{"formula": "Li2TiTeO6", "sg": "R3", "case": "Cd substituting for Li (3-fold site), 1 in 8", "xc": "r2SCAN+rVV10", "substitution energy E_sub [eV]": 3.2}